Ca17CuMo6O35F (1-20) surface (P1, no. 1); DFT (r2SCAN) (remark: perhaps lowered by a distortion); surface energy: 0.92 J/m²
α-SeO2 (201) surface; r2SCAN+rVV10; surface energy: 0.38 J/m²
LiLa2CuO2Se2 (118) surface (P4/nmm, no. 129); DFT (r2SCAN); surface energy: 0.81 J/m²
Hf3WC4 (10-14) surface (R-3m, no. 166); DFT (r2SCAN); surface energy: 2.56 J/m²
Ca3MgTe4 (01-18) surface (R-3m, no. 166); r2SCAN+rVV10; surface energy: 0.43 J/m²
LuTi2Ni4Pd5 (P4/mmm), (112) surface, no spin; DFT (r2SCAN); surface energy: 2.06 J/m²
AgInZrF8 (001) surface (P-1, no. 2); DFT (r2SCAN) (remark: may be polar); surface energy: 0.80 J/m²
Sr2CaAlO4F (100) surface (P4/mbm, no. 127); DFT (r2SCAN); surface energy: 1.20 J/m²
Pd2IrTe3 (001) surface (Pnma, no. 62); DFT (r2SCAN) (remark: perhaps lowered by a distortion); surface energy: 0.51 J/m²
VSbO5 (11-1) surface (C2/c, no. 15); DFT (r2SCAN) (remark: may be polar); surface energy: 0.94 J/m²
Si3O6S (102) surface (P21, no. 4); DFT (r2SCAN); surface energy: 1.69 J/m²
Pd3B (111) surface (Cmcm, no. 63); DFT (r2SCAN); surface energy: 1.28 J/m²
Ir5Si4 (100) surface (P2/m, no. 10); DFT (r2SCAN); surface energy: 1.49 J/m²
W3SeS5 (203) surface (Cmc21, no. 36); r2SCAN+rVV10 (remark: may be polar); surface energy: 1.27 J/m²
Ba2AlTaO6 (110) surface (Fm-3m, no. 225); DFT (r2SCAN); surface energy: 1.24 J/m²
La3Fe2Sb6 (021) surface (Cmme, no. 67); DFT (r2SCAN); surface energy: 0.79 J/m²
CsBC7 (0001) surface (P63/mmc, no. 194); DFT (PBEsol); surface energy: 0.31 J/m²
LaO (0001) surface (P3m1, no. 156); DFT (r2SCAN); surface energy: 0.74 J/m²
ZnAl31As31Po (11-20) surface (R3m, no. 160); DFT (PBEsol); surface energy: 0.77 J/m²
2H delafossite AuAlO2 (10-11) surface; r2SCAN+rVV10 (remark: may be polar); surface energy: 1.63 J/m²
Ra2Ga2Se5 (Pbca), (100) surface, another cut; r2SCAN+rVV10; surface energy: 0.47 J/m²
SrMgSi2O6 (C2/c), (13-1) surface; DFT (r2SCAN); surface energy: 1.07 J/m²
Zn4PtO6 (Immm), (112) surface; DFT (r2SCAN) (remark: may be polar); surface energy: 1.17 J/m²
Nb6I13F (C2221), (111) surface; r2SCAN+rVV10; surface energy: 0.17 J/m²